Compound; Space group; Functional; Remark; Result
CaCu2GeS4; I-42m; DFT-r2SCAN; signs depend on the cell's orientation; "EO coefficient r41 3.45 pm/V; EO coefficient r63 1.44 pm/V"
Y2VO4(AsO4); I-4m2; DFT-r2SCAN; signs depend on the cell's orientation; "EO coefficient r13 -1.10 pm/V; EO coefficient r51 0.02 pm/V"
RuSi4P4; P1; DFT-r2SCAN; signs depend on the cell's orientation; "EO coefficient r22 0.61 pm/V; EO coefficient r11 0.49 pm/V; EO coefficient r32 0.36 pm/V; EO coefficient r12 0.31 pm/V; EO coefficient r33 0.25 pm/V; EO coefficient r23 0.22 pm/V"
Ag2TeS3; Cc; DFT-r2SCAN; signs depend on the cell's orientation; "EO coefficient r33 7.79 pm/V; EO coefficient r21 -3.38 pm/V; EO coefficient r62 -2.90 pm/V; EO coefficient r53 -2.71 pm/V; EO coefficient r31 -2.61 pm/V; EO coefficient r11 1.60 pm/V"